Computed values

1. hcp Ni (P63/mmc): LDA (remark: doubtful) total DOS at the Fermi energy 2.027 states/eV per atom